[RPBE//rev-vdW-DF2] an adlayer of CN on Al/Ir-terminated IrAl(110), 1.02 nm² cell (remark: not checked against measurements; at best metastable in rev-vdW-DF2; a forced packing, past saturation): mean energy of formation per adspecies at a surface density of 12.7 nm⁻², relative to CH4(g), NH3(g) and H2(g) = 3.86 eV
[optB88-vdW//rev-vdW-DF2] surface-bound AlH2(CH3) on aluminum-terminated Al3Ti(110) (remark: the same calculation in rev-vdW-DF2 missed its lab check): adsorption energy E_ads (negative = bound) = -1.91 eV, energy of formation from Al(s), CH4(g) and H2(g) = -0.50 eV
[transition-state theory on ωB97M-V//r2SCAN+rVV10] a-SiO2 (4.1 OH/nm²), trichloro(cyclopentadienyl)hafnium adsorbed on a full inhibitor layer of (dimethylamino)trimethylsilane (bound by SiMe3(NMe2) + H* → SiC3H9* + C2H7N; 2.8 per nm²), lateral cell area 1.45 nm², under 10 Pa of gas (remark: not checked against measurements; one patch of a glass that a learned potential made; the slab has a lower form; with estimated vibrations): lg θ_eq for molecular adsorption at 250 °C, with no reactions considered = -8.2
[DFT-HSE06] β-Ga2O3, copper substituting for gallium, on Ga bonded to 6 O at 2.00 Å on average, magnetization 3 μB per cell at charge +1 and 2 μB per cell at charge 0 (remark: from an extrapolated curve; such values missed their lab check): structural relaxation energy of the q = +1 state from the atomic positions of the q = 0 state = 0.82 eV, Huang–Rhys factor in charge state +1, starting from the geometry of charge state 0 = 19